Compound, Space group, Case, Method, Remark, Result
Zr3Co2Cu3, P31m, "neutral C interstitial, 24-atom cell, from the pure elements", r2SCAN+rVV10, doubtful: it includes the strain energy of another functional's geometry, formation energy 0.17 eV
TiNb, -, "(110) film, about 14 Å thick, with Fe for the outermost Nb", LDA, -, net magnetic moment 0.08 μB/atom